Computed values

Compound; Space group; Case; Method; Remark; Result
monoclinic Pt₄BiSb₃Se₄; Cm, monoclinic; -; PET-MAD-S 1.6 (machine-learned potential); -; "transverse elastic wave velocity in the polycrystal 1.541 km s⁻¹; elastic-constant Debye temperature TD 182.0 K"
trigonal LaVN₂ (lanthanum vanadium nitride); P3₁, trigonal; P-on-N substitution (P_N), 1/18 substitution; HSE06; doubtful: it includes the strain energy of another functional's geometry; energy of substitution 1.58 eV
hexagonal Ba₂NiAuAs₂ (barium nickel gold arsenide); P6̄m2, hexagonal; neutral vacant As site (Va_As) (next to 3 Ni), supercell size: 24 atoms, reference: pure elements; PBEsol; -; ΔEf 2.87 eV
hexagonal intermetallic Mg₃Sc₃Rh₂; P6̄2m, hexagonal; neutral vacant Sc site (Va_Sc), supercell size: 24 atoms, reference: pure elements; r²SCAN; -; ΔEf 2.90 eV
hexagonal NbW₃S₆Se₂; P6̄m2, hexagonal; neutral Se-on-S antisite (Se_S) (site 1 of 3), supercell size: 36 atoms, reference: pure elements; r²SCAN+rVV10; -; ΔEf 0.51 eV
TiNb4; C2/m; (100) surface, 20.2 Å film; WC; -; work function φ 3.80 eV
tetragonal TaVMn₂Ir₂Al₂; P4̄m2, tetragonal; neutral Ir-on-vanadium antisite (Ir_V), supercell size: 32 atoms, reference: pure elements; PBEsol; -; ΔEf 1.63 eV
In2TaNbO8; P2; -; TM; -; me* 1.20 m_e
monoclinic intermetallic CaLa₂Ni₄Ga₂; C2/m, monoclinic; -; r²SCAN+rVV10; -; electronic DOS in a window of about ±0.4 eV centered on the Fermi energy 0.625 states/eV per atom
LaVO4; I41/a; neutral La vacancy, 48-atom cell; r²SCAN+D3(BJ); -; "M_tot per cell 3 μ_B; max. atomic spin moment ms 0.559 μ_B"
monoclinic Pd₂NiF₈ (palladium nickel fluoride); C2/m, monoclinic; (100) surface, 8.9 Å thin film; HSE06; "not the ground state; doubtful: it includes the strain energy of another functional's geometry"; E_surf 0.75 J/m2
hexagonal intermetallic Ba₃Sr; P6̄m2, hexagonal; (112̄0) surface, 6.4 Å thin film; HSEsol; -; work function φ 2.38 eV
rhombohedral CsRb₂Ag₃P₂ (cesium rubidium silver phosphide); R3̄m, rhombohedral; -; HSE06; -; "calculated density 4.748 g/cm^3; average nearest-neighbor distance 2.890 angstrom; lattice parameter a 6.250 angstrom; lattice parameter c 21.38 angstrom; average bond length from P to its 3 closest atoms 2.453 angstrom"
tetragonal Ca₄SnP (calcium tin phosphide); P4/mmm, tetragonal; (101) surface, 16.4 Å thin film; LDA; -; work function φ 2.06 eV
tetragonal CaCu₂GeS₄; I4̄2m, tetragonal; (100) surface, 14.5 Å thin film; PBEsol; -; calculated band gap Eg 1.18 eV
orthorhombic MgSn₂Sb₂ (magnesium tin antimonide); Cmc2₁, orthorhombic; -; PBEsol; doubtful; electronic DOS in a window of about ±0.2 eV centered on the Fermi energy 0.266 states/eV per atom